First-principles data

Q: What does rev-vdW-DF2 give for RuF₅* on Al-terminated RuAl(100) precovered by CH₃* at 5.6 nm⁻² (in-plane cell area 1.07 nm²) (remark: the layer rearranges into a higher form than its reference, and a lower one may exist)?
A: The shortest Ru–Al bond length between adsorbate and surface is 2.69 Å, the shortest Ru-Ru bond length at the adsorbate/surface interface is 3.04 Å, the shortest F–Al bond length between adsorbate and surface is 1.77 Å and the maximum Ru-F bond length within the adsorbate is 2.11 Å.